At the spin-polarised G0W0@r²SCAN (with r²SCAN+U's spin-orbit coupling added) level, Ni7GeO12 (R3) (start: r²SCAN) shows a fundamental gap from one-shot GW on top of r2SCAN with SOC included of 1.44 eV, a CBM exchange splitting Δ_ex (G₀W₀/r²SCAN + SOC) of 0.04 eV and a r2SCAN+G0W0+SOC separation between the conduction band edge and the lowest unoccupied d state of 0.00 eV.
According to spin-polarised G0W0@r²SCAN (with r²SCAN+U's spin-orbit coupling added), ilmenite-type NiMnO3 (R-3) (start: r²SCAN) has a fundamental gap from one-shot GW on top of r2SCAN with SOC included of 2.41 eV, a CBM exchange splitting Δ_ex (G₀W₀/r²SCAN + SOC) of 0.11 eV and a r2SCAN+G0W0+SOC separation between the conduction band edge and the lowest unoccupied d state of 0.00 eV.